{"compound": "HfTi₄NbN₆", "space_group": "No. 6", "system": "neutral N monovacancy (next to 1 Hf and 5 Ti), 24-atom cell, from the pure elements", "method": "PET-MAD-S 1.6 (machine-learned potential)", "E_f [eV]": 2.79}
{"compound": "WPt₆Zn", "space_group": "No. 123", "system": "neutral He interstitial, 32-atom cell, from the pure elements", "method": "PET-OMat-S (machine-learned potential)", "E_f [eV]": 3.14}
{"compound": "YNi₄In", "space_group": "No. 216", "system": "neutral In monovacancy, 24-atom cell, from the pure elements", "method": "r2SCAN+rVV10", "E_f [eV]": 1.67}
{"compound": "Sc6Ag5Cu", "space_group": "Immm", "system": "neutral Sc vacancy (next to 7 Ag, 1 Cu and 6 Sc), 24-atom cell, from the pure elements", "method": "HSE06", "remark": "doubtful: it includes the strain energy of another functional's geometry", "E_f [eV]": 2.03}
{"compound": "GaAlB2P4", "space_group": "Pm", "system": "neutral P vacancy (site 2 of 4), 64-atom cell, from the pure elements", "method": "r²SCAN", "E_f [eV]": 3.89}
{"compound": "In₃As₂Sb", "space_group": "No. 164", "system": "neutral Sb antisite on the As site, 24-atom cell, from the pure elements", "method": "HSE06", "remark": "doubtful: it includes the strain energy of another functional's geometry", "E_f [eV]": 0.44}
{"compound": "Ta3WC3", "space_group": "R3m", "system": "neutral O interstitial, 28-atom cell, from the pure elements", "method": "LDA", "remark": "doubtful: it includes the strain energy of another functional's geometry", "E_f [eV]": -3.96}
{"compound": "Ag₉Al₂Sn", "space_group": "No. 123", "system": "neutral C interstitial, 24-atom cell, from the pure elements", "method": "PBEsol", "E_f [eV]": 2.97}
{"compound": "NbRhNi4", "space_group": "F-43m", "system": "neutral Rh-on-Nb antisite, 24-atom cell, from the pure elements", "method": "PBEsol", "E_f [eV]": 2.48}
{"compound": "Ag5F6", "space_group": "C2/m", "system": "neutral Ag vacancy (site 1 of 3), 33-atom cell, Ag-rich", "method": "LDA", "remark": "doubtful: it includes the strain energy of another functional's geometry", "E_f [eV]": 0.60}
{"compound": "Nb₄MoS₁₀", "space_group": "No. 160", "system": "neutral Nb monovacancy (site 4 of 4), 45-atom cell, from the pure elements", "method": "PET-OMAD-S (machine-learned potential)", "remark": "doubtful: it includes the strain energy of another functional's geometry", "E_f [eV]": 5.43}
{"compound": "In₂PAs", "space_group": "No. 156", "system": "neutral As monovacancy (site 3 of 4), 48-atom cell, from the pure elements", "method": "LDA", "remark": "doubtful: it includes the strain energy of another functional's geometry", "E_f [eV]": 2.70}
{"compound": "Sc₃O", "space_group": "No. 182", "system": "neutral C interstitial, 24-atom cell, O-rich", "method": "PBEsol", "E_f [eV]": -1.32}
{"compound": "PbCdBr₂I₂", "space_group": "No. 12", "system": "neutral Br antisite on the I site, 36-atom cell, from the pure elements", "method": "rVV10", "E_f [eV]": -0.28}
{"compound": "MgRh₄Ge₆", "space_group": "No. 121", "system": "neutral Rh monovacancy, 33-atom cell, from the pure elements", "method": "PET-OMat-S (machine-learned potential)", "E_f [eV]": 2.21}
{"compound": "TlBi₂Cl₇", "space_group": "No. 2", "system": "neutral Tl monovacancy, 40-atom cell, from the pure elements", "method": "PBEsol", "E_f [eV]": 2.79}
{"compound": "YSc₂Al₃N₆", "space_group": "No. 164", "system": "neutral Al antisite on the Y site, 48-atom cell, from the pure elements", "method": "SevenNet-0+D3(BJ) (machine-learned potential)", "E_f [eV]": 0.80}
{"compound": "Au₄In₄Sn₃Sb", "space_group": "No. 1", "system": "neutral Sb antisite on the In site (next to 4 Au, 3 In and 3 Sn), 36-atom cell, from the pure elements", "method": "PBEsol", "E_f [eV]": 0.51}
{"compound": "LaZnAsN", "space_group": "No. 186", "system": "neutral N antisite on the As site, 32-atom cell, from the pure elements", "method": "HSE06", "remark": "doubtful: it includes the strain energy of another functional's geometry", "E_f [eV]": 1.83}
{"compound": "InGaS₂", "space_group": "No. 186", "system": "neutral In antisite on the Ga site, 32-atom cell, from the pure elements", "method": "rev-vdW-DF2", "E_f [eV]": 0.20}
{"compound": "TiTa₂Fe₃", "space_group": "No. 123", "system": "neutral Ti monovacancy, 24-atom cell, from the pure elements", "method": "PBEsol", "E_f [eV]": 3.34}
{"compound": "VMnNi14", "space_group": "P4/mmm", "system": "neutral Mn-on-Ni antisite (site 1 of 5), 32-atom cell, from the pure elements", "method": "MACE-MPA-0 (machine-learned potential)", "E_f [eV]": -0.55}
{"compound": "HgZn3S4", "space_group": "Pm", "system": "neutral S interstitial, 32-atom cell, from the pure elements", "method": "MACE-MPA-0 (machine-learned potential)", "E_f [eV]": 1.56}
{"compound": "HfTi3O8", "space_group": "Immm", "system": "neutral Hf-on-Ti antisite (site 1 of 2), 36-atom cell, from the pure elements", "method": "AM05", "remark": "doubtful: it includes the strain energy of another functional's geometry", "E_f [eV]": -1.27}